DFT results

amorphous SiO2 with 4.1 OH/nm², reaction O-SiPh(OMe)2* + H2O → O-SiPh(OH)(OMe)* + MeOH (co-reactant's ligand exchange; following O-H* + SiPh(OMe)3 → O-SiPh(OMe)2* + MeOH; the grafted Si is bonded to one O of the surface), 1.45 nm² slab cell | HSE06-D3(BJ)//r²SCAN+rVV10 (remark: not checked against measurements; one patch of a glass that a learned potential made) | adsorption energy before reaction (negative if bound) -0.58 eV | reaction energy (from the separated reactants to the separated products) 0.17 eV | reaction energy (from the separated reactants to the separated products, at the best site found) 0.05 eV | reaction energy (from the separated reactants to the adsorbed products, before desorption) -0.10 eV | desorption energy of the gaseous product 0.27 eV